C49 zirconium disilicide by r2SCAN => formation energy -0.7 eV per atom; vs experimental value: formation enthalpy -162 kJ/mol
ordered Sr0.5Ca0.5TiO3 (#121), Bi substituting for Ca (Bi_Ca), 1 in every 4 substituted by PBEsol (remark: doubtful) => net spin moment of the cell 0.316 μB, largest spin moment on one atom 0.028 μB
CoNiGeSi3 (#160), (11-20) surface plane, 7.7 Å thick film by r2SCAN+SOC => density of states within about 0.2 eV of the Fermi level 0.407 states/eV per atom
CdSnSi2O6 (#15), neutral Sn-on-Cd antisite defect (Sn_Cd), 40-atom simulation cell, with respect to the elemental phases by PBEsol => formation energy 0.6 eV